Computed values

When Mo2Ru (I4/mmm) is calculated with PET-OMAD-S (machine-learned potential), the volume is 14.9 Å³ per atom.
When LaAuSe2 (Pnnm, orthorhombic) (under biaxial strain of -3% in the (010) plane) is calculated with HSE06, the calculated band gap is 2.11 eV.
We ran r2SCAN on Sr2Ir2AlSi (P4mm, tetragonal) (-4.5% (001) biaxial strain, out-of-plane dimension fixed) (remark: without LO-TO splitting) and found that its highest zone-center phonon frequency is 401 cm⁻¹.
When PbMg2ZnSeTe3 (Amm2) is calculated with PBEsol, the volume is 26.1 Å³ per atom.
We ran PBEsol+DMFT on CaNi2AgZn2 (P-3m1, trigonal) and found that its largest lasting moment of a d shell in the paramagnet is 0.050 μB, its largest instantaneous moment of a d shell is 0.875 μB and its mass enhancement of the quasiparticles is 1.167.
When TaAg2 (Cmcm, orthorhombic) is calculated with r2SCAN, the transverse speed of sound in a polycrystal is 1.777 km/s and the elastic Debye temperature is 231.2 K.
When PtB (P63/mmc, hexagonal) is calculated with r2SCAN, the lowest optical phonon at the zone centre (negative if imaginary) is 99.11 cm⁻¹.
When B19 TiPt (Pmma, orthorhombic) (uniaxial strain ∥ [001]: +4.5%, transverse dimensions constant) is calculated with HSE06, the lowest optical phonon at the zone centre (negative if imaginary) is 64.33 cm⁻¹.
When Ca3Tl3SeS2Cl3 (Cm) (+1% uniaxial strain along [100]) is calculated with r²SCAN+rVV10, the volume is 28.2 Å³ per atom.
When Y2NO (R-3m, rhombohedral) (cell parameters taken from Sc2NO) is calculated with PBEsol, the resistivity at 300 K is 6.1 μΩ cm.
We ran PET-OMat-S (machine-learned potential) on BaMgTe2 (Cmcm, orthorhombic) and found that its lowest optical phonon at the zone centre (negative if imaginary) is -35.81 cm⁻¹.
When NaHg2GaS4 (I-42m) is calculated with HSE06, the volume is 24.6 Å³ per atom.
We ran PBEsol on Zr2TiCu (P4/mmm) (+2% biaxial strain in the (100) plane) and found that its volume is 18.5 Å³ per atom.
When Y3AgAuIn (I4/mmm) is calculated with SOGGA, the volume is 23.4 Å³ per atom.
When Th4N4BrCl3 (I4mm, tetragonal) is calculated with r2SCAN, the density is 8.086 g/cm³, the mean distance to the nearest neighbour is 2.655 Å, the lattice constant a is 5.787 Å, the lattice constant c is 14.35 Å, the mean distance from Cl to its 13 nearest neighbours is 3.348 Å and the mean distance from Br to its 13 nearest neighbours is 3.367 Å.
When Rb2Ga2SiGe (P-6m2) (+3% biaxial strain in the (0001) plane) is calculated with LDA, the energy relative to the unstrained cell is 18.62 meV/atom and the mean in-plane stress, positive in tension is 3.107 GPa.